ZnAl4Sb4S (space group R3m), under +3.38% shear between [0001] and [1-100]
functional: DFT-HSE06
lowest q = 0 optical phonon frequency ν_opt (minus sign if imaginary): 37.60 1/cm

Be2SeTe (space group I-42d)
functional: DFT-r2SCAN
C13: 45.41 GPa
C33: 116.1 GPa
C44: 60.43 GPa
Poisson's ratio (Voigt–Reuss–Hill average): 0.214
polycrystalline longitudinal sound velocity: 5.337 km s⁻¹
aggregate shear-wave velocity V_S: 3.220 km s⁻¹

Sr4Ir4AlSnSi2 (space group I4mm)
functional: LAK
calculated bandgap energy: 0.00 eV

SnPb4S2Te3 (space group Cm)
functional: optB86b-vdW
effective mass of electrons: 0.13 m₀

TiWVC3 (space group P3m1), under biaxial strain of +0.5% in the (10-10) plane
functional: DFT-PBEsol
electronic DOS in a window of about ±0.2 eV centered on the Fermi energy: 0.470 states/eV per atom
E_strain: 0.999 meV atom⁻¹
avg. in-plane stress (+ = tension): 3.276 GPa

MgZr3N (space group Pmmm)
functional: DFT-r2SCAN
lattice constant a: 3.330 angstrom
b: 4.427 angstrom
c-axis lattice parameter: 6.490 angstrom
crystal density: 5.415 g/cm^3
average nearest-neighbour interatomic distance: 2.435 angstrom
minimum first-shell distance around Zr: 2.213 angstrom

LaAg4 (space group I4/mmm)
functional: HSE12
electronic DOS in a window of about ±0.2 eV centered on the Fermi energy: 0.380 states/eV per atom

VMo2S5Se (space group P3m1), in the WMo2S5Se lattice
functional: rVV10
lowest q = 0 optical phonon frequency ν_opt (minus sign if imaginary): 21.48 1/cm

Sc4GeO8 (space group C2/m), in the Ga4GeO8 lattice
functional: DFT-r2SCAN
average nearest-neighbour interatomic distance: 1.919 angstrom
average first-shell bond length around the Sc site: 2.070 angstrom

CGe2Si2 (space group Imm2)
functional: DFT-PBEsol
volume per atom: 16.7 Å³/atom

NaGaSe2 (space group I-42d)
functional: DFT-r2SCAN
static k value: 8.5

Nb2Pd (space group I4/mcm), -2.4% biaxial strain in the (001) plane
functional: DFT-r2SCAN
electronic DOS in a window of about ±0.2 eV centered on the Fermi energy: 1.048 states/eV per atom
E_strain: 23.30 meV atom⁻¹
avg. in-plane stress (+ = tension): -9.270 GPa

MnAgZnIn (space group P4mm), [110] axis strained uniaxially by -2.25%
functional: DFT-r2SCAN
remark: doubtful
c-axis lattice parameter: 7.221 angstrom
minimum first-shell distance around Ag: 2.719 angstrom
longest Ag bond length in the first coordination shell: 3.198 angstrom

GdCoGe3 (space group Fmm2)
functional: PBEsol+U
electronic DOS in a window of about ±0.4 eV centered on the Fermi energy: 0.323 states/eV per atom
spin polarisation of the electronic states near the Fermi level: 2.45 %
maximum atom-resolved spin moment: 6.901 μB

CdMg3SeTe3 (space group P3m1)
functional: DFT-HSE06
volume per atom: 32.2 Å³/atom

ReSeTe (space group P3m1), on the lattice of CrSeTe
functional: DFT-HSE06
net magnetization: 0.77 μB/atom